Computed values

K3NaTe4O10 [Pm]
functional: DSH
computed minimum direct energy gap: 5.339 eV

sodium hexabromoplatinate(IV) [R-3]
functional: DFT-LDA
V/N: 25 A^3/atom

Cs2RbSbF6 [R3]
functional: GGA-PBEsol
bulk modulus B_0: 22 GPa

BaAgBr3 [C2/m]
functional: vdW-DF3-opt2
remark: doubtful: it includes the strain energy of another functional's geometry
E_form: -1.7 eV atom⁻¹

MgCuAl [Imma], external pressure of 5 GPa
functional: GGA-PBEsol
density of electronic states g(E) within roughly 0.2 eV on either side of the Fermi level: 0.222 states/eV per atom

LaIrZn [P-6m2]
functional: r²SCAN+SOC
density of electronic states g(E) within roughly 0.2 eV on either side of the Fermi level: 0.478 states/eV per atom
mean carrier speed at the Fermi energy: 3.922 10⁵ m/s

CdPbSeTe [P3m1], external pressure of 1.5 GPa
functional: HSE06+D3(BJ)
computed minimum direct energy gap: 0.438 eV

Ga5P2AsSb2 [I-4m2], on the lattice of In5P2AsSb2
functional: r2SCAN meta-GGA
computed E_gap: 0.0 eV

BaSr2CaSeS3 [Pm]
functional: GGA-PBEsol
direction-averaged optical dielectric constant: 5.157
directionally averaged long-wavelength refractive index: 2.271

Sc2YAlN4 [P3m1]
functional: r²SCANh
computed E_gap: 2.8 eV

Ni2B [C2/m]
functional: HSE06 hybrid DFT
density of electronic states g(E) within roughly 0.2 eV on either side of the Fermi level: 0.304 states/eV per atom

Ta10VCr [C2/m]
functional: r2SCAN meta-GGA
density of electronic states g(E) within roughly 0.4 eV on either side of the Fermi level: 1.228 states/eV per atom